Computed values

1. Sr2Ag2Bi2Se3S3 in Pm, 1 + 1 superlattice: SevenNet-0+D3(BJ) (machine-learned potential) θD^el 182.7 K
2. GaTeSiAs, sheet, two layers, turned 180°, Te over Si: HSE12 theoretical electronic band gap 1.6 eV
3. LaAgIn3 in I4mm: GGA-PBEsol DOS within ~0.4 eV of EF 0.336 states/eV per atom, modulus of rigidity (Hill average) 27.25 GPa, VRH-averaged elastic modulus E 72.11 GPa, C11 88.27 GPa, C12 53.03 GPa, C13 56.97 GPa
4. Ni2Pd2Au in Pmmn, 2 + 2 superlattice: GGA-PBEsol enthalpy of formation 0.1 eV per atom